## YKSSe (space group R3m)
PBEsol results
remark: without LO-TO splitting
highest optical phonon frequency at Γ: 255 cm⁻¹

## AlAu2Sr (space group R-3m), keeping the SrPt2Al lattice
HSE06 results
calculated bandgap energy: 0.00 eV

## CdRb2F2I2 (space group I4/mmm)
HSE06 results
calculated direct band gap: 3.721 eV

## Zr4RuCu (space group Cmmm)
LDA results
volume: 18.1 A^3/atom

## NbCsNa2O4 (space group I-42m), -1% (001) biaxial strain
HISS results
remark: without LO-TO splitting
highest optical phonon frequency at Γ: 858 cm⁻¹

## AgPdPtSi (space group P4mm)
PET-OMat-S (machine-learned potential) results
remark: without LO-TO splitting
highest optical phonon frequency at Γ: 329 cm⁻¹

## Ge2SnTe2S2 (space group Cm)
HSE06 results
calculated bandgap energy: 0.00 eV

## In2WTi5 (space group I4/mmm)
PBEsol results
heat of formation: -0.18 eV/atom

## Al3PtTa2 (space group R-3m)
r2SCAN results
mean density of states in a window of roughly ±0.2 eV centred on E_F: 0.401 states/eV per atom

## Al3W3Nb2TaTi3 (space group Imm2), +2% (001) biaxial strain
N12 results
remark: without LO-TO splitting
highest optical phonon frequency at Γ: 393 cm⁻¹

## NbMoPtAl5 (space group Pmm2)
PBEsol results
bulk modulus B: 157 GPa

## Al2SiTe (space group I-42d), +1.5% [001]/[100] shear strain
HSE06 results
calculated bandgap energy: 1.56 eV

## GaInAs2 (space group I-42d)
HSE06 results
theoretical density: 5.432 g cm⁻³
mean nearest-neighbor separation: 2.512 Å
a-axis length: 5.905 Å
unit cell dimension c: 11.73 Å
mean As–neighbor distance (4 nearest neighbors): 2.554 Å

## Cu4Mo (space group R-3m), keeping the MoPd4 lattice
PBEsol results
mean density of states in a window of roughly ±0.2 eV centred on E_F: 0.581 states/eV per atom

## CuPtMg2 (space group P4/mmm)
r2SCAN results
remark: doubtful
mean density of states in a window of roughly ±0.2 eV centred on E_F: 0.294 states/eV per atom
mean Fermi velocity ⟨v_F⟩: 9.288 10⁵ m/s

## RhCaSi (space group P4/nmm)
LDA results
calculated bandgap energy: 0.00 eV

## AgPdSrBa (space group Amm2), +2% (001) biaxial strain
r2SCAN results
volume: 31.9 A^3/atom

## Mo2NbC2 (space group R-3m)
OFR2 results
mean density of states in a window of roughly ±0.2 eV centred on E_F: 0.518 states/eV per atom

## SnBaS3 (space group C2/m)
WC results
remark: doubtful: it includes the strain energy of another functional's geometry
heat of formation: -1.13 eV/atom

## Cr2Rh (space group Fd-3m)
PBEsol+SOC results
mean density of states in a window of roughly ±0.2 eV centred on E_F: 0.804 states/eV per atom

## AlIrBe4 (space group F-43m)
HSE06 results
calculated direct band gap: 1.459 eV

## Zr3ScN4 (space group Cmmm)
OFR2 results
mean density of states in a window of roughly ±0.2 eV centred on E_F: 0.293 states/eV per atom

## Zn2CdBeS4 (space group R3m), +3% (0001) biaxial strain
DSH results
calculated bandgap energy: 3.51 eV

## CsIBr6 (space group R-3m), on the lattice of CsICl6
r2SCAN results
calculated bandgap energy: 1.20 eV